First-principles data

r2SCAN with HSE06 band edges predicts that cobalt incorporated on the silicon sublattice (Co_Si) in ordered Ge0.25Si0.75 (P-4m2) (ordered alloy, 1c site with 4 Si nearest neighbors at an average distance of 2.36 Å) (remark: unreliable, as a larger cell changes the relaxation energy greatly; this method missed its lab check on levels) has a relaxation energy for electron capture in charge state +1 of 0.18 eV.

harmonic transition-state theory on rev-vdW-DF2 predicts that decomposition of adsorbed CCHCHC(O)CCHCHC to adsorbed CCHCHCCO and adsorbed CHCHC on the Pt(111) surface (remark: this method missed its lab check on barriers) has a log10 k_fwd (s⁻¹) at 200 °C of 1.4, a log10 k_fwd (s⁻¹) at 300 °C of 3.7, a log10 k_fwd (s⁻¹) at 400 °C of 5.3 and a log10 of the reverse reaction rate per site in s⁻¹ at unit coverages and 300 °C of 0.5.

RPBE//rev-vdW-DF2 predicts that Cu(iPr-amd) adsorbed on Al-terminated θ-CuAl2(001) precovered with 0.5 iPr-amd per nm² (1.83 nm² cell, iPr-amd: N,N'-diisopropylacetamidinate) (remark: the same calculation in rev-vdW-DF2 missed its lab check on clean surfaces) has an adsorbate binding energy (negative = attractive) of -2.65 eV and a ΔΔE_ads vs. clean surface (positive = weaker binding) of 0.22 eV.

HSE06-D3(BJ)//r2SCAN+rVV10 with a CCSD(T) cluster correction predicts that the reaction O-GeMe3* + H → O-GeMe2* + CH4 (ligand's removal by a hydrogen atom; following O-H* + GeMe4 → O-GeMe3* + CH4; the grafted Ge is bonded to one O of the surface) on (101) surface of α-cristobalite SiO2 with 4.9 Q³ silanols per nm² (slab area 1.63 nm² per cell) (remark: not checked against measurements) has an E_act (adsorbed reactants → TS) of 0.87 eV, an energy of the transition state with respect to the infinitely separated reactants of 0.87 eV, a reverse activation barrier Ea,r with respect to the adsorbed products of 2.10 eV and an overall energy barrier including desorption (largest rise from any state to a subsequent one) of 0.87 eV.